transition structure for formation of MoO₂(C₂H₅)Br and Al(C₂H₅)₂Br via gas-phase ligand exchange of MoO₂Br₂ with Al(C₂H₅)₃, on the singlet potential energy surface; ωB97X-D3(BJ); bond-breaking Mo···Br distance 2.38 Å; Mayer bond index of the breaking Mo···Br bond 1.12; bond-breaking Al···C distance 2.01 Å; Mayer bond index of the breaking Al···C bond 0.87; d(Mo–C) of the forming bond 3.15 Å; Mayer bond order (MBO) of the Mo–C bond being formed 0.19
transition structure for formation of MoH(O)₂Br and SiH₃SiH₂Br via gas-phase ligand exchange of MoO₂Br₂ with Si₂H₆, on the singlet potential energy surface; ωB97X-D3(BJ); bond-breaking Mo···Br distance 2.63 Å; Mayer bond index of the breaking Mo···Br bond 0.60; bond-breaking Si···H distance 1.74 Å; Mayer bond index of the breaking Si···H bond 0.37; d(Mo–H) of the forming bond 1.77 Å; Mayer bond order (MBO) of the Mo–H bond being formed 0.52
transition state for formation of MoO₂(SiHCl₂)Br and HBr from MoO₂Br₂ and SiH₂Cl₂ by homogeneous vapor-phase silylation, on the singlet potential energy surface; ωB97X-D3(BJ); bond-breaking Mo···Br distance 2.74 Å; Mayer bond index of the breaking Mo···Br bond 0.53; bond-breaking H···Si distance 2.03 Å; Mayer bond index of the breaking H···Si bond 0.12; d(Mo–Si) of the forming bond 2.64 Å; Mayer bond order (MBO) of the Mo–Si bond being formed 0.72
MoO₂Br₂ + HI → MoO₂BrI + HBr (gas-phase protonolysis); ωB97X-D3(BJ); internuclear separation of the reacting Mo–Br bond in the first reactant 2.38 Å; Mayer bond order (MBO) of the reactive Mo–Br bond in the first reactant 1.03; net charge on the Mo atom in reactant 1 by Hirshfeld partitioning 0.83 e; separation between the H and I atoms of the second reactant's reacting bond 1.61 Å; Mayer bond order (MBO) of the reactive H–I bond in the second reactant 0.99